{"compound": "aluminium tantalate", "space_group": "P-4m2", "method": "GW (G0W0 from PBE)", "calculated band gap [eV]": 4.64}
{"compound": "ZrGeO4", "space_group": "Cmmm", "method": "DFT-LDA", "calculated band gap [eV]": 1.29}
{"compound": "ordered Sn0.5Ge0.5O", "space_group": "Pnma", "method": "r²SCAN+rVV10", "calculated band gap [eV]": 2.22}
{"compound": "tin(II) selenide", "system": "2D sheet, +0.75% equibiaxial in-plane strain", "method": "PW91", "calculated band gap [eV]": 0.83}